{"formula": "Zr₃NbO₈", "sg": "P4̄m2, tetragonal", "xc": "DFT-PBEsol", "crystal density [g cm⁻³]": 6.286, "nearest-neighbor distance averaged over all atoms [Å]": 2.067, "lattice parameter a [Å]": 3.573, "c [Å]": 10.23, "average Nb-site bond length (4 nearest neighbors) [Å]": 2.044}